First-principles data

* Sc2O2S (P63/mmc), N-for-S substitution: HSE06 transition level above valence band (0/-1) 1.28 eV, transition level below conduction band (0/-1) 1.91 eV